Q: What does r2SCAN give for the (211) surface plane of Ba4Be3Si20 [Pm-3n]?
A: The surface energy σ is 0.9 J m⁻².

Task: estimate the r2SCAN result for the (211) surface plane of HgNa2O2 [I4/mmm].
Answer: surface energy σ 0.4 J m⁻²

Q: What does r2SCAN give for the (010) surface plane of gadolinium pyrosilicate [P2_1/c]?
A: The surface energy σ is 0.9 J m⁻².

Q: What does r2SCAN+rVV10 give for the (10-11) surface plane of H6MnO6Sn [R-3]?
A: The surface energy σ is 0.7 J m⁻².

Q: What does r2SCAN give for the (01-12) surface plane of beryllium carbonate [R-3c] (remark: perhaps lowered by a distortion)?
A: The surface energy σ is 0.3 J m⁻².

Task: estimate the r2SCAN result for the (01-11) surface plane of Mn2Ru3Zr [P-3m1].
Answer: surface energy σ 2.3 J m⁻²

Q: What does r2SCAN+rVV10 give for the (310) surface plane of AlLiS6V2 [C2] (remark: may be polar)?
A: The surface energy σ is 0.2 J m⁻².

Q: What does r2SCAN give for the (001) surface plane of Ba6Ni3O10 [Immm]?
A: The surface energy σ is 0.4 J m⁻².

Q: What does r2SCAN give for the (11-20) surface of Co5AlSi2 [R-3m]?
A: The surface energy σ is 2.0 J m⁻².

Task: estimate the r2SCAN+rVV10 result for the (110) surface of Tl2HgSnTe4 [I-42m].
Answer: surface energy σ 0.3 J m⁻²

Task: estimate the r2SCAN result for the (116) surface plane of MnPdPt [I4/mmm].
Answer: surface energy σ 1.6 J m⁻²

Task: estimate the PBEsol result for the (10-14) surface plane of NiPd8Sr3 [R3m].
Answer: surface energy σ 1.3 J m⁻²